crystal & symmetry & case & functional & remark & result & measured \\
\hline
TiCoPdSn & F-43m & at 15 GPa & PBEsol & - & mean density of states in a window of roughly ±0.2 eV centred on E$_{F}$ 0.909 states/eV per atom; Fermi velocity averaged over the Fermi surface 2.337 10⁵ m/s & - \\
trigonal Ge$_{3}$Sn & P3m1, #156 & - & revTPSS & doubtful: it includes the strain energy of another functional's geometry & enthalpy of formation 0.05 eV per atom & - \\
β-PbLi & - & - & PBE & - & lattice parameter a 3.569 angstrom; volumetric mass density 7.825 g/cm^3; average nearest-neighbor distance 3.090 angstrom & a = 3.52 Å (CsCl type) \\
Cs2PbSnBr6 & P4/mmm & +2.4% biaxial strain in the (110) plane & PET-OMat-S (machine-learned potential) & - & ΔE vs. the undeformed cell 4.217 meV/atom; mean biaxial stress (tension positive) 0.645 GPa & - \\
cubic MgLa$_{3}$ & Pm$\bar{3}$m, #221 & - & PBEsol & - & lowest zone-center optical phonon frequency (negative if imaginary) 26.02 cm⁻¹ & - \\
ScIn2Ga3N6 & P31m & on the lattice of ScIn2Al3N6 & LDA & doubtful & orientationally averaged effective hole mass (harmonic average) 2.084 m_e & - \\
Sn3Ge & C2/m & - & PBEsol & - & calculated E$_{g}$ 0.00 eV & - \\
rhombohedral CuAgCl$_{2}$ & R3m, #160 & - & PBE & - & enthalpy of formation -0.42 eV per atom & - \\
MgC$_{12}$ & - & nanosheet, in the CdC$_{12}$ lattice & rev-vdW-DF2 & - & mean density of states in a window of roughly ±0.2 eV centred on E$_{F}$ 0.066 states/eV per atom & - \\
hexagonal ZrHfN$_{2}$ & P$\bar{6}$m2, #187 & - & PET-OMat-S (machine-learned potential) & - & compression modulus 237 GPa & - \\
BaSrFe4Se6 & Amm2 & spins ferromagnetic & PBEsol & - & total magnetic moment per atom 0.92 μB/atom & - \\
PbGe & P63mc & - & r²SCAN & - & lattice parameter a 4.468 angstrom; c-axis length 7.356 angstrom; volumetric mass density 7.307 g/cm^3; average nearest-neighbor distance 2.739 angstrom; shortest Pb–neighbor distance in the first coordination shell 2.739 angstrom; distance from Pb to its farthest first-shell neighbor 2.757 angstrom & - \\
tetragonal NbTeF$_{2}$ & P4/mmm, #123 & - & PBEsol & - & enthalpy of formation -1.77 eV per atom & - \\
monoclinic ZrO$_{2}$ & C2/m, #12 & - & rigid-ion Morse (force field) & - & energy per atom referenced to the Pnma structure -332.0 meV/atom & - \\
tetragonal ZrSi$_{2}$Ge$_{3}$ & I$\bar{4}$m2, #119 & - & PBEsol & - & volumetric mass density 4.307 g/cm^3; average nearest-neighbor distance 2.443 angstrom; lattice parameter a 3.934 angstrom; c-axis length 18.20 angstrom; Zr-site bond length averaged over the 4 nearest neighbours 2.654 angstrom & - \\
orthorhombic Ti$_{2}$ZrHfSi$_{4}$ & Pmmm, #47 & - & optB86b-vdW & doubtful: it includes the strain energy of another functional's geometry & enthalpy of formation -0.50 eV per atom & - \\